Simulation summary

Hf2IrSi2 (C2/m, no. 12), substitutional Al on the Si site, 1 in every 12 substituted by r2SCAN+SOC -> density of states within about 0.4 eV of the Fermi level 0.328 states/eV per atom
Zr3PtNi2Zn3 (P31m, no. 157) by HISS -> density of states within about 0.4 eV of the Fermi level 0.516 states/eV per atom
Hf3Nb2Mo3C4 (P3m1, no. 156), substitutional Ta on the Nb site (next to 3 Hf, 3 Mo and 6 Nb), 25% Ta doping by r2SCAN meta-GGA -> density of states within about 0.4 eV of the Fermi level 0.670 states/eV per atom
Ag12Zn3Ga (P4/mmm, no. 123), neutral C interstitial, cell size N_atoms = 32 by r2SCAN+SOC (remark: doubtful) -> density of states within about 0.4 eV of the Fermi level 0.253 states/eV per atom
YAg5 (F-43m), neutral Y-on-Ag antisite (6-fold site), 24-atom cell by r2SCAN meta-GGA -> density of states within about 0.4 eV of the Fermi level 0.421 states/eV per atom
ZrS (P4/nmm), Li substituting for Zr, 25% Li by WC (remark: doubtful: this method may have relaxed the cell to another structure than the given one) -> density of states within about 0.4 eV of the Fermi level 0.521 states/eV per atom
La8Ir3Te4Se (R-3m) by OFR2 -> density of states within about 0.4 eV of the Fermi level 0.725 states/eV per atom
CaLaPd2As2 (P-3m1, no. 164), neutral Pd vacancy defect, cell size N_atoms = 24 by rMS-RPBEl -> density of states within about 0.4 eV of the Fermi level 0.342 states/eV per atom
Sr2Au4AgZn3 (P-4m2, no. 115), neutral Au vacancy defect (site 3 of 3), cell size N_atoms = 30 by TM -> density of states within about 0.4 eV of the Fermi level 0.408 states/eV per atom
W2Cr2CN3 (P-6m2), B substituting for C, 1 in 4 by vdW-DF -> density of states within about 0.4 eV of the Fermi level 0.547 states/eV per atom
Ca3Au6Si5Ge (Fmm2, no. 42) by r2SCAN meta-GGA -> density of states within about 0.4 eV of the Fermi level 0.270 states/eV per atom
Ca3LaPd4 (P4/mmm), Y substituting for Ca (next to 6 Ca and 8 Pd), 1 in 12 by r2SCAN+SOC -> density of states within about 0.4 eV of the Fermi level 0.379 states/eV per atom
GdTi7C8 (Fmmm, no. 69), near pair by HSE06 hybrid DFT -> density of states within about 0.4 eV of the Fermi level 0.162 states/eV per atom, spin polarisation near the Fermi level 1.08 %, net spin moment of the cell 13.84 μB, largest spin moment on one atom 6.900 μB
PdAu (R-3m, no. 166), substitutional Hg on the Au site, 1 in every 16 substituted by GGA-PBEsol -> density of states within about 0.4 eV of the Fermi level 0.691 states/eV per atom
2H-TaS2 (P63/mmc), Mo substituting for Ta, 1 in 8 by TM (remark: doubtful: the cells may differ in a second way, such as a distortion that only some of them made, so their differences needn't come from the stated change) -> density of states within about 0.4 eV of the Fermi level 0.583 states/eV per atom
Au4GeSb3 (Pm-3m, no. 221) by r2SCAN meta-GGA -> density of states within about 0.4 eV of the Fermi level 0.443 states/eV per atom